We ran DFT-r2SCAN on TaMoW2 in Fm-3m, No. 225 and found that its K_0 is 279 GPa.
When LiInSSe in I2_12_12_1, No. 24 (uniaxial [100] strain of -1.5%) is calculated with DFT-PBEsol, the V/N is 23.9 Å^3/atom.